Within r2SCAN meta-GGA, RbAg2H3 in Immm, #71 is found to have a directionally averaged hole effective mass (harmonic mean) of 0.491 m₀.
Mg6TiO8 in Fm-3m, #225 was studied in PET-OMat-S (machine-learned potential) (remark: without LO-TO splitting), where its highest optical phonon frequency at Γ equals 638 1/cm.
Within DFT (PBEsol), LaYV2O8 in I-4m2, #119 is found to have an enthalpy of formation of -3.11 eV/atom.
MgBe3O4 in Cm, #8 was studied in HSE06 hybrid DFT, where its calculated E_g equals 7.50 eV.
Within DFT (PBEsol), RuGe in Pm-3m, #221 is found to have a highest Γ-point phonon frequency of the simulation cell of 252.1 1/cm, a Poisson's ratio (Hill) of 0.343, a polycrystalline P-wave velocity of 5.703 km s⁻¹, an aggregate shear-wave velocity V_S of 2.787 km s⁻¹ and a Debye temperature derived from elastic moduli of 391.2 K.
CdGa4P4Se in R3m, #160 (-0.5% uniaxial strain along [0001]) was studied in HSE06 hybrid DFT, where its calculated direct gap E_g,dir equals 2.155 eV.
Y2Ni2Te in P-6m2, #187 was studied in PET-OMat-S (machine-learned potential), where its minimum optical phonon frequency ω_min at the Γ point (imaginary modes negative) equals 87.94 1/cm.
Within mBEEF, TiV2Ru in F-43m, #216 (at 3 GPa) is found to have a DOS near E_F (about ±0.2 eV) of 1.127 states/eV per atom and a ⟨v_F⟩ of 3.874 10⁵ m/s.
ordered KNa0.5Li0.5S0.5Se0.5 in Pmm2, #25 (+0.5% biaxial strain in the (100) plane) was studied in r2SCAN meta-GGA, where its static dielectric constant ε_0 equals 10.1.
Within r2SCAN meta-GGA, orthorhombic BeSiN2 in Pna21 (-0.8% biaxial strain in the (001) plane) (remark: without LO-TO splitting) is found to have a highest optical phonon frequency at Γ of 967 1/cm.
ordered Mg2Si0.5Ge0.5O4 in F-43m, #216 was studied in DFT (PBEsol), where its calculated E_g equals 3.87 eV.
Within r2SCAN meta-GGA, chalcopyrite AgAlSe2 in I-42d is found to have a static dielectric constant ε_0 of 8.4.
Within PET-MAD-S 1.6 (machine-learned potential), Ga2GeSe in I-42d is found to have a second-order elastic constant C44 of 38.50 GPa, a Poisson's ratio (Hill) of 0.284, a polycrystalline P-wave velocity of 4.466 km s⁻¹, an aggregate shear-wave velocity V_S of 2.452 km s⁻¹ and a Debye temperature derived from elastic moduli of 283.2 K.
Within rVV10, ordered Mg0.5Hg0.5S0.25Se0.75 in P3m1, #156 is found to have a V/N of 28.1 Å3/atom.
Sb2S5 in C2/c was studied in DFT-LDA, where its isotropic shear modulus μ (Hill approximation) equals 10.27 GPa, its VRH Young's modulus equals 28.17 GPa, its Poisson's ratio (Hill) equals 0.372, its polycrystalline P-wave velocity equals 3.443 km s⁻¹, its aggregate shear-wave velocity V_S equals 1.555 km s⁻¹ and its Debye temperature derived from elastic moduli equals 184.8 K.
Ba3SnO4 in I4/mmm was studied in PET-MAD-S 1.6 (machine-learned potential), where its V/N equals 20.1 Å3/atom.